{"formula": "Ni12Co5Y2", "sg": "No. 166", "xc": "r²SCAN", "bare plasma frequency ω_pl [eV]": 3.45, "rms Fermi velocity ⟨v_F²⟩^(1/2) [×10⁵ m/s]": 2.56, "ρ_0λ product [×10⁻¹⁶ Ω m²]": 15.3, "minimum plasma frequency [eV]": 3.40, "ω_p,max [eV]": 3.48, "electrical resistivity times electron mean free path (ρ·λ) for transport along the best axis [×10⁻¹⁶ Ω m²]": 14.8}
{"formula": "Ti18Mn3BaO38", "sg": "No. 2", "xc": "r2SCAN+U", "average electron effective mass [m₀]": 15.00}
{"formula": "AcTeI", "sg": "No. 59", "xc": "r2SCAN+rVV10 shifted to the HSE06 gap", "E_onset (direct absorption, α = 1/μm) [eV]": 3.31, "calculated blueshift of the absorption onset from the bandgap [eV]": 0.49, "E_onset (direct absorption, α = 10/μm) [eV]": 3.40, "direct-transition absorption coefficient α(589 nm) [per μm]": 0.00, "theoretical maximum power conversion efficiency of a 0.5 μm thick solar cell from direct absorption [%]": 2.0}
{"formula": "InSbTe2", "sg": "P21/m", "xc": "r2SCAN+rVV10", "⟨q_Bader⟩(In) [e]": 0.56, "⟨q_Bader⟩(Sb) [e]": 0.45, "⟨q_Bader⟩(Te) [e]": -0.51}
{"formula": "PtPdNa4H4", "sg": "No. 123", "xc": "r²SCAN", "V/N [A^3/atom]": 14.2}
{"formula": "MnBa2Cl6", "sg": "No. 14", "xc": "r2SCAN+U+rVV10 shifted to the HSE06 gap", "E_onset (direct absorption, α = 1/μm) [eV]": 5.60, "calculated blueshift of the absorption onset from the bandgap [eV]": 0.43, "E_onset (direct absorption, α = 10/μm) [eV]": 6.63, "direct-transition absorption coefficient α(589 nm) [per μm]": 0.00, "theoretical maximum power conversion efficiency of a 0.5 μm thick solar cell from direct absorption [%]": 0.0}
{"formula": "RhLiNa2H6", "sg": "No. 164", "xc": "r²SCAN", "electron DOS effective mass [m₀]": 1.3, "N_c at 300 K [cm^-3]": 3.6e+19, "energy of the next conduction band above the lowest one [eV]": 1.37, "effective mass of holes [m₀]": 6.2, "m_h* (DOS) [m₀]": 14, "effective density of states for holes at T = 300 K [cm^-3]": 1.3e+21}
{"formula": "Al3Au2NiHf3", "sg": "No. 189", "xc": "r²SCAN", "minimum Ni–Al interatomic distance [angstrom]": 2.55, "minimum Au–Al interatomic distance [angstrom]": 2.62, "minimum Hf–Ni interatomic distance [angstrom]": 2.69}
{"formula": "Ir2RhV", "sg": "No. 38", "xc": "r²SCAN", "V_zz at the Rh nucleus [×10²¹ V/m²]": -3.55, "EFG asymmetry parameter η at the Rh site": 0.62}
{"formula": "Sn6Au4Sr", "sg": "No. 121", "xc": "r²SCAN", "minimum Au–Sn interatomic distance [angstrom]": 2.69, "minimum Sr–Au interatomic distance [angstrom]": 3.17}
{"formula": "In2ZnRh", "sg": "No. 194", "xc": "r²SCAN", "absorption cross section per unit volume of a small sphere in water from 400 to 700 nm [μm²/μm³]": 15, "absorption cross section per unit volume of a small sphere in water from 700 to 1350 nm [μm²/μm³]": 6.6}
{"formula": "Ti3SeCl7", "sg": "No. 143", "xc": "r2SCAN+U+rVV10", "electron DOS effective mass [m₀]": 11, "N_c at 300 K [cm^-3]": 9.1e+20, "energy distance to the next-lowest conduction band with the same spin orientation [eV]": 0.00, "energy separation to the opposite-spin conduction band minimum [eV]": 0.36, "effective mass of holes [m₀]": 7.0, "m_h* (DOS) [m₀]": 11}
{"formula": "TiInF6", "sg": "No. 2", "xc": "r2SCAN+U", "electron DOS effective mass [m₀]": 2.0, "N_c at 300 K [cm^-3]": 7.2e+19, "energy distance to the next-lowest conduction band with the same spin orientation [eV]": 0.19, "energy separation to the opposite-spin conduction band minimum [eV]": 0.41, "effective mass of holes [m₀]": 20, "m_h* (DOS) [m₀]": 14}
{"formula": "Al2Ca6Sb", "sg": "No. 71", "xc": "r²SCAN", "density of states at the Fermi energy [per eV per atom]": 0.64}
{"formula": "ZnY3Te", "sg": "No. 12", "xc": "r2SCAN+rVV10", "net magnetization [Bohr magnetons per atom]": 0.00}
{"formula": "Y3CaBa3Te8", "sg": "No. 166", "xc": "r2SCAN+rVV10", "density of states at the Fermi energy including spin-orbit interaction [per eV per atom]": 0.23}
{"formula": "Ba2Pd6InSi", "sg": "R-3m", "xc": "r²SCAN", "number of electrons in occupied 5p states per In atom": 2.4, "occupied In 5p band center relative to the Fermi level [eV]": -2.35, "number of electrons in occupied 3p states per Si atom": 2.9, "occupied Si 3p band center relative to the Fermi level [eV]": -3.51}
{"formula": "Co2La8S", "sg": "No. 12", "xc": "r²SCAN", "V_zz at the Co nucleus [×10²¹ V/m²]": -3.87, "EFG asymmetry parameter η at the Co site": 0.61, "unsigned quadrupole coupling constant (QCC) of Co [MHz]": 39.3, "frequency of the uppermost Co NQR line [MHz]": 8.08, "V_zz at the S nucleus [×10²¹ V/m²]": 1.22, "EFG asymmetry parameter η at the S site": 0.38}
{"formula": "Nb2TaTi8", "sg": "No. 12", "xc": "r²SCAN", "bare plasma frequency ω_pl [eV]": 2.70, "rms Fermi velocity ⟨v_F²⟩^(1/2) [×10⁵ m/s]": 2.05, "ρ_0λ product [×10⁻¹⁶ Ω m²]": 15.1, "minimum plasma frequency [eV]": 2.51, "ω_p,max [eV]": 2.90, "electrical resistivity times electron mean free path (ρ·λ) for transport along the best axis [×10⁻¹⁶ Ω m²]": 13.7}
{"formula": "C13H8Cl4N2", "sg": "No. 2", "xc": "r2SCAN+rVV10", "effective hole mass along a direction tilted 11° from the c axis [m₀]": 1.7, "hole effective mass along a direction 13° from [1−10] [m₀]": 7.0, "hole effective mass along a direction 21° from [110] [m₀]": 44}
{"formula": "Ca9Sn3N2", "sg": "P-3m1", "xc": "r²SCAN", "calculated band gap [eV]": 0.00}
{"formula": "SrSi2O5", "sg": "Cmce", "xc": "r²SCAN", "number of electrons in occupied 3p states per Si atom": 0.9, "DOS-weighted average of E − E_VBM over occupied Si 3p states [eV]": -5.43, "number of electrons in occupied 2p states per O atom": 5.2, "DOS-weighted average of E − E_VBM over occupied O 2p states [eV]": -3.27}
{"formula": "IrAgRb2Cl6", "sg": "No. 225", "xc": "r2SCAN+rVV10", "⟨q_Bader⟩(Rb) [e]": 0.88, "⟨q_Bader⟩(Ag) [e]": 0.72, "⟨q_Bader⟩(Ir) [e]": 1.02, "⟨q_Bader⟩(Cl) [e]": -0.58}
{"formula": "C11H10F2O2", "sg": "No. 2", "xc": "r2SCAN with spin–orbit coupling", "spin-splitting energy ΔE (VB) [meV]": 0.00, "k-linear spin-splitting coefficient of the valence band [eV Å]": 0.00, "spin-splitting energy ΔE (CB) [meV]": 0.00, "conduction-band spin-splitting constant α [eV Å]": 0.00}